Simulation summary

r2SCAN predicts that a Ga atom (bonded to 4 O; 3.50 Å from the defect) at an O vacancy holding two H (charge 0; as two H on metals; the missing O was bonded to 1 In and 2 Ga; nearest metals Ga at 1.6 Å, In at 2.2 Å, Ga at 2.5 Å, Zn at 2.9 Å and Ga at 3.6 Å) in low-density non-crystalline InGaZnO4 (mass density 5.53 g/cm³) (remark: not checked against measurements; a learned potential made the glass; with the core hole its sign may differ) has a Ga 1s XPS binding energy shift (initial-state approximation) referenced to the mean of all Ga sites in the defect-free film of -0.20 eV and a Ga 1s binding energy shift in the initial-state approximation, relative to the same atom without the defect of 0.10 eV.
r2SCAN gives a Ga atom (neighbours O at 1.82, 1.85, 1.90 and 2.31 Å; H at 1.69 Å; nearest metal Ga at 2.95 Å; 1.69 Å from the defect) at an O vacancy holding one H (charge +1; as H on metal; the missing O was bonded to 3 In and 1 Ga; nearest metals Ga at 1.8 Å, In at 2.3 Å, In at 2.4 Å, Ga at 3.2 Å and In at 3.3 Å) in amorphous In-Ga mixed oxide with a molar In-to-Ga ratio of 1:1 (remark: not checked against measurements; a learned potential made the glass; without the cell's charged background, about 0.2 eV higher per unit of positive charge; with the core hole its sign may differ) a Ga 1s XPS binding energy shift (initial-state approximation) referenced to the mean of all Ga sites in the defect-free film of 0.31 eV and a Ga 1s binding energy shift in the initial-state approximation, relative to the same atom without the defect of 0.03 eV.
r2SCAN gives a Ga atom (bonded to 4 O; 2.59 Å from the defect) at interstitial H (charge -1; as a hydroxyl; nearest metals Zn at 2.6 Å, Ga at 2.6 Å, Ga at 2.7 Å, In at 3.3 Å and In at 3.3 Å) in a-InGaZnO (In:Ga:Zn = 1:3:2) (remark: not checked against measurements; a learned potential made the glass; metals trap two of the electrons, and in HSE06 such forms are almost never as stable as charge +1; without the cell's charged background, about 0.2 eV higher per unit of positive charge; with the core hole its sign may differ) a Ga 1s XPS binding energy shift (initial-state approximation) referenced to the mean of all Ga sites in the defect-free film of 0.40 eV and a Ga 1s binding energy shift in the initial-state approximation, relative to the same atom without the defect of 0.24 eV.
r2SCAN predicts that a Ga atom (bonded to 5 O; 3.56 Å from the defect) at an O vacancy holding one H (charge +1; as H on metal; the missing O was bonded to 2 In and 2 Zn; nearest metals In at 2.0 Å, Zn at 2.2 Å, In at 2.3 Å, Zn at 2.6 Å and In at 3.4 Å) in a-InGaZnO (In:Ga:Zn = 4:2:3) (remark: not checked against measurements; a learned potential made the glass; without the cell's charged background, about 0.2 eV higher per unit of positive charge; with the core hole its sign may differ) has a Ga 1s XPS binding energy shift (initial-state approximation) referenced to the mean of all Ga sites in the defect-free film of 0.15 eV and a Ga 1s binding energy shift in the initial-state approximation, relative to the same atom without the defect of 0.13 eV.